compound, space group, system, theory, lattice thermal conductivity along the a axis within a single 100 nm grain [W/m·K], lattice thermal conductivity κL of an individual 100 nm crystallite along the b axis [W/m·K], grain-interior phonon thermal conductivity parallel to c at 100 nm grain size [W/m·K]
dirhodium trisulfide (Rh2S3), No. 167, 600 K, r2SCAN meta-GGA, 7.2, 7.2, 7.6
promethia (Pm2O3), No. 164, 300 K, r2SCAN meta-GGA, 4.3, 4.3, 3.9
ThP2S6, No. 84, 600 K, r²SCAN+rVV10, 0.66, 0.66, 0.91
lithium triniobate (LiNb3O8), No. 8, 300 K, r2SCAN meta-GGA, 1.9, 4.4, 2.0
BaNi2Sn2O7, No. 139, 600 K, r²SCAN+U, 3.1, 3.1, 1.9
ZnGa2Se3S, No. 1, 300 K, r2SCAN meta-GGA, 3.9, 4.0, 5.0
LiSrAlF6, P-31c, at 300 K, r2SCAN meta-GGA, 1.9, 1.9, 2.1
RuPS, No. 14, 600 K, r2SCAN meta-GGA, 11, 11, 12
K2Mg3Cl8, No. 12, 300 K, r²SCAN+rVV10, 1.1, 1.3, 1.6
Ba4Au2AsP, No. 10, 300 K, r²SCAN+rVV10, 0.98, 1.2, 1.2
Sr2Zn2O2SeS, P3m1, at 300 K, r2SCAN meta-GGA, 3.8, 3.8, 1.9
copper metagermanate (CuGeO3), No. 12, 600 K, r²SCAN+rVV10, 2.0, 10, 1.6